Simulation summary

According to r2SCAN+rVV10 with HSE06 band edges, an oxygen substitutional on selenium in Te2Se (P63mc) has a (1-/0) charge transition level above the VBM of 0.79 eV and a (1-/0) charge transition level below the CBM of 0.01 eV.

At the r2SCAN level, the (001) surface of ordered Ga0.75Al0.25N (Pm) (GaN-terminated, with GaN and AlN beneath, from the bulk band edges) shows a CBM depth below vacuum of 3.27 eV.